Simulation summary

* triclinic HgZnTe2 (P1): hybrid DFT (HSE06) calculated maximum gap around the Fermi energy 0.842 eV, calculated energy gap between occupied and unoccupied states 0.842 eV
* α-arsenic telluride (C2/m), vanadium atom occupying an As lattice site (6-fold site), 1-in-12 replacement: hybrid DFT (HSE06) (remark: doubtful: it includes the strain energy of another functional's geometry) substitutional energy -2.0 eV